First-principles data

## Ir4CoCu4Al7 (space group Cmm2), -1.5% biaxial strain in the (100) plane
LDA results
unit-cell edge length a: 5.098 Å
unit-cell parameter b: 7.805 Å
unit cell dimension c: 10.15 Å
volumetric mass density: 10.45 g/cm^3
avg. NN distance r_NN: 2.489 Å
smallest first-neighbour distance of aluminum: 2.472 Å

## Dy4Zr5Ni2As4 (space group P4/mbm)
PBE results
unit-cell edge length a: 12.68 Å
unit cell dimension c: 3.873 Å